InGaZnO4 (P2/m), zinc antisite on the gallium site neighboring a gallium antisite on the zinc site, row-ordered Ga/Zn, q = +1, S = 1/2, approximately C1 symmetry; HSE; net spin on all the Ga atoms: -0.01 electrons; net spin on all the In atoms: 0.00 electrons; net spin on all the O atoms: 1.00 electrons; net spin on all the Zn atoms: 0.02 electrons
wurtzite GaN, sodium dopant on a gallium site, -1 charge state, S = 1/2, symmetry close to Cs; PBEsol on HSE06 geometries; net spin on all the Ga atoms: 0.00 electrons; net spin on all the N atoms: 0.98 electrons; net spin on all the Na atoms: 0.02 electrons